DFT results

* AgSe (F-43m, #216), Li substitutional on Ag, 1 in 16: DFT-PBE substitution energy -1.31 eV
* Hf6O (P-31c, #163): DFT-r2SCAN a-axis length 5.550 angstrom, lattice parameter c 10.19 angstrom
* Sb2Se2Te (R3m, #160), neutral Sb self-interstitial, 35-atom cell, from the pure elements: PBE+D3(BJ) E_f 2.56 eV
* Sc2Ni2SnTe (R3m), (11-20) surface, 4.3 Å film: DFT-PBEsol nearest-neighbor distance averaged over all atoms 2.422 angstrom, distance between the top and bottom atomic planes of the slab 2.536 angstrom, separation of the closest pair of atoms 2.317 angstrom
* NiRuSi (Pm, #6), neutral vacancy on the Si sublattice (site 2 of 4), 24-atom cell: DFT-r2SCAN density of states within about 0.4 eV of the Fermi energy 0.753 states/eV per atom
* wurtzite magnesium oxide, (10-10) facet, 11.4 Å film: DFT-PBEsol CBM depth below vacuum 2.59 eV [lab value: MgO (Fm-3m): electron affinity = 1 eV]
* Al8C3Si2Ge (Cm, #8): DFT (LDA) (remark: doubtful: the cell and its end members may not have kept one structure) energy relative to the composition-weighted average of Al8C3Si3 and Al8C3Ge3 in their Cm forms -3.293 meV/atom
* marcasite-type nickel diarsenide, (0 1 0) facet, 5.8 Å film: DFT-PBE density of states within about 0.2 eV of the Fermi energy 0.822 states/eV per atom